HSE06 run on B-type O3Sc2 (C2/m, monoclinic), at 1.5 GPa finished: longest center-to-vertex distance in the Sc coordination polyhedron = 2.355 angstrom, relative change in volume ΔV/V0 = -0.776 %
r2SCAN run on monoclinic CrScW4 (Cm, monoclinic), at 3 GPa finished: longest center-to-vertex distance in the Sc coordination polyhedron = 3.228 angstrom, relative change in volume ΔV/V0 = -1.253 %
r2SCAN run on CrB-type ScSi (Cmcm, orthorhombic) finished: longest center-to-vertex distance in the Sc coordination polyhedron = 2.956 angstrom
r2SCAN run on Y6ScInN8 (C2/m), +1% biaxial strain in the (001) plane finished: longest center-to-vertex distance in the Sc coordination polyhedron = 2.357 angstrom, out-of-plane strain normal to (001) = -0.539 %
r2SCAN run on orthorhombic CuOSc3 (Cmcm, orthorhombic), +2% uniaxial strain along [100] finished: longest center-to-vertex distance in the Sc coordination polyhedron = 2.281 angstrom, average strain perpendicular to the loading direction = -0.556 %
r2SCAN run on monoclinic GeO5Sc2 (C2/c, monoclinic), +1% uniaxial strain along [010] finished: longest center-to-vertex distance in the Sc coordination polyhedron = 2.193 angstrom, average strain perpendicular to the loading direction = -0.302 %
PBEsol run on orthorhombic C2FeSc (Amm2, orthorhombic) finished: longest center-to-vertex distance in the Sc coordination polyhedron = 2.814 angstrom
r2SCAN run on orthorhombic Sc4SeTe3 (Cmmm, orthorhombic) finished: longest center-to-vertex distance in the Sc coordination polyhedron = 3.138 angstrom
r2SCAN run on monoclinic ScZr5 (Cm, monoclinic), at 2 GPa finished: longest center-to-vertex distance in the Sc coordination polyhedron = 3.268 angstrom, relative change in volume ΔV/V0 = -2.179 %
r2SCAN+D3(BJ) run on orthorhombic ScSe3 (Cmcm, orthorhombic), +2.4% uniaxial strain along [010] finished: longest center-to-vertex distance in the Sc coordination polyhedron = 2.964 angstrom, average strain perpendicular to the loading direction = -0.102 %